1. As on Ga's site with added H near the interface of Al2O3 on cation-terminated In0.5Ga0.5As(001), 0.6 Å into the In₀.₅Ga₀.₅As from interface 1, its upper cation-terminated (001) face against Al₂O₃: hybrid DFT (HSE06) (remark: one site in one model; the passivant doesn't stay bonded at the defect; includes a wider rearrangement of the stack; not checked against measurements) passivation reaction energy (negative if exothermic) exchanging atoms with H2 molecules (Fermi level at mid-gap of In0.5Ga0.5As) -0.16 eV
2. wurtzite GaN (P63mc), Be on Ga's site next to P on N's site, charge 0, spin 1/2, about Cs symmetry, nucleus: Ga with 4 N at 1.94 to 1.95 Å, 4.77 Å from the atom with the most spin, mean of 2 alike: PBEsol on HSE06 geometries quadrupole coupling eQVzz/h of ⁶⁹Ga 2.93 MHz, net spin on the atom (in its Voronoi cell) 0.009 electrons
3. HfO₂/InP(001) stack (In-terminated substrate), O atom (bonded to 1 H at 0.97 Å, 2 In at 2.30 to 2.32 Å and 1 Hf at 2.50 Å; bonded to the added H; 0.3 Å into the amorphous HfO2 from the interface) at interstitial H (charge +1; at the interface) in a stack: HSE06 ΔSCF (remark: atoms' shifts narrowly missed their lab check; one small model of the interface) core-level O 1s binding-energy shift (relative to the same atom without the defect) 2.26 eV
4. BN (F-43m), Ni on B's site, charge 0, spin 3/2, about Td symmetry: DD-PBE0 on HSE06 geometries net spin on all the B atoms 0.06 electrons, net spin on all the N atoms 1.13 electrons, net spin on all the Ni atoms 1.81 electrons